We ran r²SCAN on rhombohedral CmSb5O12 (R-3m, No. 166) and found that its Cm local moment mCm is 6.69 μ_B.

We ran r²SCAN shifted to the HSE06 gap with spin–orbit coupling on rhombohedral AcTlI (R-3m, No. 166) and found that its refractive index at 589 nm (E ⊥ c) is 3.59 and its n (E ∥ c, λ = 589 nm) is 3.60.

When monoclinic HoPmK2Te4 (P2/m, No. 10) is calculated with r²SCAN+rVV10 shifted to the HSE06 gap, the refractive index n for 589 nm light polarised normal to (001) is 2.61, the refractive index along the a axis at 589 nm is 2.95 and the real part of the refractive index for E ∥ b at 589 nm is 2.95.

We ran r²SCAN on monoclinic RhAg4F7 (C2/m, No. 12) and found that its valence-band separation Ev1 − Ev2 is 0.00 eV.

When rhombohedral WTe2 (R3m, No. 160) is calculated with r²SCAN+rVV10, the mn* parallel to the (001) plane is 0.43 m_0 and the c-axis electron effective mass is 0.78 m_0.

We ran r²SCAN on Y4RuPt (C2/c) and found that its ⟨q_Bader⟩(Y) is 1.32 e, its ⟨q_Bader⟩(Ru) is -2.45 e and its ⟨q_Bader⟩(Pt) is -2.83 e.

When tetragonal Bi2Au2Ba (P4/nmm, No. 129) is calculated with r²SCAN+rVV10, the DOS at the Fermi level is 0.39 per eV per atom.

When CaTaNbO6 (P-31c) is calculated with r²SCAN, the valence-band separation Ev1 − Ev2 is 0.00 eV.